Calculated properties

Q: What does PBEsol give for ordered Cd$_{0.6}$Hg$_{0.4}$S$_{0.8}$Te$_{0.2}$ in Imm2, No. 44 (-1.5% biaxial strain in the (100) plane) (remark: without LO-TO splitting)?
A: The highest optical phonon frequency at Γ is 276 cm-1.

Task: estimate the HISS result for Cu$_2$AgPt in Cmmm, No. 65 (remark: without LO-TO splitting).
Answer: highest optical phonon frequency at Γ 226 cm-1

Q: What does rVV10 give for Hg$_2$PI$_2$ in P$\bar{1}$, No. 2 (remark: without LO-TO splitting)?
A: The highest optical phonon frequency at Γ is 401 cm-1.

Task: estimate the PET-OMat-S (machine-learned potential) result for Mo2NiAl3 in R-3m (remark: without LO-TO splitting).
Answer: highest optical phonon frequency at Γ 567 cm-1

Task: estimate the r²SCAN result for NaLaOSe in P4/nmm, No. 129 (on the lattice of LaAgOSe) (remark: without LO-TO splitting).
Answer: highest optical phonon frequency at Γ 474 cm-1

Q: What does LDA give for C$_2$I$_4$S$_2$ in P2$_1$/c, No. 14 (remark: without LO-TO splitting)?
A: The highest optical phonon frequency at Γ is 796 cm-1.

Task: estimate the PBEsol result for Pb2HfSnO6 in Imm2 (on the lattice of Pb2HfTiO6) (remark: without LO-TO splitting).
Answer: highest optical phonon frequency at Γ 881 cm-1

Q: What does r²SCAN give for VBiO5 in C2/c (remark: without LO-TO splitting)?
A: The highest optical phonon frequency at Γ is 901 cm-1.

Q: What does PBEsol give for Mo$_3$NbTi$_4$C$_4$ in R3m, No. 160 (remark: without LO-TO splitting)?
A: The highest optical phonon frequency at Γ is 703 cm-1.

Task: estimate the r²SCAN result for chalcopyrite GaCuTe$_2$ (remark: without LO-TO splitting).
Answer: highest optical phonon frequency at Γ 205 cm-1

Q: What does PBEsol give for NbTiN$_2$ in Pmm2, No. 25 (remark: without LO-TO splitting)?
A: The highest optical phonon frequency at Γ is 581 cm-1.

Q: What does HSE06 give for Rb$_2$PBr$_5$ in I4mm, No. 107 (remark: without LO-TO splitting)?
A: The highest optical phonon frequency at Γ is 394 cm-1.

Q: What does HSE12s give for Sn$_2$AuSrSi in I4mm, No. 107 (remark: without LO-TO splitting)?
A: The highest optical phonon frequency at Γ is 328 cm-1.

Task: estimate the LDA result for AlGa$_2$BSb$_4$ in P$\bar{4}$2m, No. 111 (remark: without LO-TO splitting).
Answer: highest optical phonon frequency at Γ 488 cm-1

Task: estimate the PBEsol result for delta-SnAu in P6$_3$/mmc, No. 194 (+3% uniaxial strain along [1-100]) (remark: doubtful: the k-mesh, or the interpolation on it, may be too coarse; without LO-TO splitting).
Answer: highest optical phonon frequency at Γ 164 cm-1

Task: estimate the PBEsol result for InAg$_2$Ca in Fm$\bar{3}$m, No. 225 (at 1.5 GPa) (remark: without LO-TO splitting).
Answer: highest optical phonon frequency at Γ 210 cm-1

Task: estimate the r²SCAN result for ordered Cd$_{1.5}$Hg$_{0.5}$BeTe$_3$ in P3m1, No. 156 (remark: without LO-TO splitting).
Answer: highest optical phonon frequency at Γ 473 cm-1

Q: What does SevenNet-0 (machine-learned potential) give for Ba3InO in Pm-3m (remark: without LO-TO splitting)?
A: The highest optical phonon frequency at Γ is 179 cm-1.

Q: What does r²SCAN give for BeZn2S2Te in Imm2 (remark: without LO-TO splitting)?
A: The highest optical phonon frequency at Γ is 518 cm-1.

Task: estimate the EAM (force field) result for TiAl3-type Pd$_3$Ta (-1.5% biaxial strain in the (001) plane) (remark: doubtful: it relaxed to a cell whose proportions differ from the given one's by over 8%; without LO-TO splitting).
Answer: highest optical phonon frequency at Γ 202 cm-1

Task: estimate the r²SCAN+D3(BJ) result for GeBiTe$_3$ in R$\bar{3}$, No. 148 (remark: without LO-TO splitting).
Answer: highest optical phonon frequency at Γ 292 cm-1

Task: estimate the r²SCAN result for Ba$_2$OTe in P4/nmm, No. 129 (+1.5% shear strain between [001] and [100]) (remark: without LO-TO splitting).
Answer: highest optical phonon frequency at Γ 372 cm-1

Q: What does HSE06 give for ordered Mg$_{0.5}$Hg$_{0.5}$S in P3m1, No. 156 (+2.25% uniaxial strain along [1-100]) (remark: without LO-TO splitting)?
A: The highest optical phonon frequency at Γ is 357 cm-1.

Q: What does HSE06 give for ZrNiCuSi2 in I-4m2 (remark: without LO-TO splitting)?
A: The highest optical phonon frequency at Γ is 509 cm-1.